Calculated properties

According to r²SCAN+D4, CdHgZn5Se7 (R3m) has a theoretical bandgap of 0.80 eV.
According to DFT-PBEsol, MgZnO₂ (R3m) (pressure: 4 GPa) (remark: doubtful: two programs disagree under PBEsol) has an extraordinary minus ordinary refractive index of -0.042.
According to rVV10, LuIn₂Al (P4/mmm) has a DOS near EF (about ±0.2 eV) of 0.440 states/eV per atom.
According to DFT-r2SCAN, delafossite CuAlO₂ (R3̄m) (+1% biaxial strain parallel to (101̄0)) has a strain perpendicular to the (101̄0) plane of -0.524 %.